perovskite BaZrO3 with 1 La for Ba and 1 Na for Ba in 8 formula units (lowest arrangement found, stress-free, space group P-4m2, pseudocubic axes a ≤ b ≤ c, single domain at 0 K and fixed strain) was studied in DFT (PBEsol) (remark: not checked against measurements), where its relative permittivity ε_r in the c direction from the D–E chord between ±1 MV/cm equals 69.8, its electric-field-induced polarisation in the c direction at 1 MV/cm equals 6.09 μC cm⁻² and its charged energy density for a c-axis field of 1 MV/cm equals 3.15 J/cm³.
perovskite BaTiO3:Bi,Sc (2 Bi_Ba + 2 Sc_Ti per 8 f.u.) (one quasi-random cell, stress-free, space group Cm, pseudocubic axes a ≤ b ≤ c, single domain at 0 K and fixed strain) was studied in DFT-LDA (remark: the same calculation in r2SCAN+rVV10 missed its lab check; the field probably drives it into or near another form; the cell is polar, so this may be a frozen ferroelectric's response), where its ΔD/(ε_0 ΔE) along b between E = ±1 MV/cm equals 112, its electric-field-induced polarisation at 1 MV/cm along the stiffer of +b and −b equals 8.84 μC cm⁻², its ESD at 1 MV/cm along b (stiffer bias polarity) equals 5.08 J/cm³, its induced polarization along b at 1 MV/cm for the field polarity with the larger response equals 10.81 μC cm⁻² and its stored energy density ∫E dP from 0 to 1 MV/cm along b, on the softer side of the P–E curve equals 5.87 J/cm³.
Within DFT-LDA, Sc/V co-substituted rutile TiO2 (1 Sc and 1 V per 16 f.u., each replacing one Ti) (lowest arrangement found, stress-free, space group Cm, the ideal rutile cell's axes a ≤ b, single domain at 0 K and fixed strain) (remark: the same calculation in r2SCAN+rVV10 missed its lab check; the cell is polar, so this may be a frozen ferroelectric's response; undoped rutile TiO2 comes out much too soft) is found to have a relative permittivity ε_r in the c direction from the D–E chord between ±1 MV/cm of 196, a change in c-axis polarization on applying 1 MV/cm along c with the stiffer polarity of 16.51 μC cm⁻², a capacitive energy density on charging to 1 MV/cm along +c or −c, whichever is dielectrically stiffer of 7.79 J/cm³, a P_ind (1 MV/cm, c axis, softer polarity) of 18.02 μC cm⁻² and an ESD at 1 MV/cm (along c, softer polarity) of 8.64 J/cm³.
a coherent, periodic (111) multilayer of perovskite-phase SrTiO3 and BaZrO3 (1 and 1 cation planes in turn, stress-free, space group P1, pseudocubic axes a ≤ b ≤ c, single domain at 0 K and fixed strain) was studied in DFT-LDA (remark: the same calculation in r2SCAN+rVV10 missed its lab check; its symmetry isn't settled; omits the quantum motion that keeps real SrTiO3 non-polar), where its cross-plane relative permittivity ε_r between applied fields of ±1 MV/cm equals 90.1, its polarization response to 1 MV/cm along the superlattice normal, in the stiffer sense equals 7.72 μC cm⁻², its energy density stored at 1 MV/cm normal to the layers, in the stiffer sense equals 3.57 J/cm³, its induced polarisation at 1 MV/cm normal to the layers, in the softer sense equals 8.06 μC cm⁻² and its energy density stored at 1 MV/cm normal to the layers, in the softer sense equals 3.55 J/cm³.
Within DFT-LDA, a rutile TiO2 supercell (16 formula units) with 2 Ga and 1 Mo substituting for Ti atoms (lowest arrangement found, stress-free, space group Fmm2, the ideal rutile cell's axes a ≤ b, single domain at 0 K and fixed strain) (remark: the same calculation in r2SCAN+rVV10 missed its lab check; functionals disagree on whether it's polar; the cell is polar, so this may be a frozen ferroelectric's response; undoped rutile TiO2 comes out much too soft) is found to have a relative permittivity ε_r in the c direction from the D–E chord between ±1 MV/cm of 185, a change in c-axis polarization on applying 1 MV/cm along c with the stiffer polarity of 15.44 μC cm⁻², a capacitive energy density on charging to 1 MV/cm along +c or −c, whichever is dielectrically stiffer of 7.12 J/cm³, a P_ind (1 MV/cm, c axis, softer polarity) of 17.12 μC cm⁻² and an ESD at 1 MV/cm (along c, softer polarity) of 8.08 J/cm³.
the Ruddlesden-Popper form of Sr5Hf4O13 (stress-free, space group Cmc21, the ideal Ruddlesden-Popper cell's axes a ≤ b, single domain at 0 K and fixed strain) was studied in DFT (PBEsol) (remark: not checked against measurements), where its ΔD/(ε_0 ΔE) along b between E = ±1 MV/cm equals 28.9, its electric-field-induced polarisation at 1 MV/cm along the stiffer of +b and −b equals 2.45 μC cm⁻², its ESD at 1 MV/cm along b (stiffer bias polarity) equals 1.22 J/cm³, its induced polarization along b at 1 MV/cm for the field polarity with the larger response equals 2.48 μC cm⁻² and its stored energy density ∫E dP from 0 to 1 MV/cm along b, on the softer side of the P–E curve equals 1.24 J/cm³.
a coherent, periodic (110) multilayer of perovskite-phase BaTiO3 and CaTiO3 (1 and 1 cation planes in turn, stress-free, space group Amm2, pseudocubic axes a ≤ b, single domain at 0 K and fixed strain) was studied in DFT (PBEsol) (remark: the same calculation in r2SCAN+rVV10 missed its lab check; functionals give different forms of the perovskite cell; the cell is polar, so this may be a frozen ferroelectric's response), where its cross-plane relative permittivity ε_r between applied fields of ±1 MV/cm equals 33.2, its polarization response to 1 MV/cm along the superlattice normal, in the stiffer sense equals 2.80 μC cm⁻², its energy density stored at 1 MV/cm normal to the layers, in the stiffer sense equals 1.39 J/cm³, its induced polarisation at 1 MV/cm normal to the layers, in the softer sense equals 2.89 μC cm⁻² and its energy density stored at 1 MV/cm normal to the layers, in the softer sense equals 1.46 J/cm³.
Within r2SCAN+rVV10 with PBEsol's Born charges and ε∞, anatase-structured TiO2–SiO2 ordered as a (100) superlattice (2 and 2 cation planes in turn, stress-free, space group P2/m, the ideal anatase cell's axes, single domain at 0 K and fixed strain) (remark: this method missed its lab check) is found to have a cross-plane relative permittivity ε_r between applied fields of ±1 MV/cm of 11.8, an induced polarization P_ind (1 MV/cm, E ⊥ layers) of 0.95 μC cm⁻² and a volumetric energy density on charging to 1 MV cm⁻¹ perpendicular to the layer planes of 0.48 J/cm³.
a coherent, periodic (111) multilayer of perovskite-phase CaTiO3 and CaZrO3 (1 and 1 cation planes in turn, stress-free, space group P21/c, pseudocubic axes a ≤ b ≤ c, single domain at 0 K and fixed strain) was studied in DFT-LDA (remark: the same calculation in r2SCAN+rVV10 missed its lab check; r2SCAN+rVV10 overestimates undoped CaTiO3's permittivity), where its cross-plane relative permittivity ε_r between applied fields of ±1 MV/cm equals 50.1, its induced polarization P_ind (1 MV/cm, E ⊥ layers) equals 4.35 μC cm⁻² and its volumetric energy density on charging to 1 MV cm⁻¹ perpendicular to the layer planes equals 2.16 J/cm³.
Within DFT (PBEsol), the Ruddlesden-Popper form of Sr4Hf3O10 ((001) film at +2% biaxial strain, space group P21/c, the ideal Ruddlesden-Popper cell's axes a ≤ b, single domain at 0 K and fixed strain) (remark: not checked against measurements; the Ruddlesden-Popper cell can't hold tilts that may lower it) is found to have an out-of-plane dielectric constant between fields of ±1 MV/cm of 18.9, a P_ind normal to the film (E = 1 MV/cm) of 1.58 μC cm⁻² and an out-of-plane W_st at 1 MV/cm of 0.79 J/cm³.